r2SCAN meta-GGA gives orthorhombic B₄IrLa₂Ru₄ (space group Fmmm) an electronic density of states at the Fermi level N(E_F) of 0.59 per eV per atom.

r2SCAN+rVV10 predicts that alpha-arsenic has an electronic density of states at the Fermi level N(E_F) of 0.090 per eV per atom.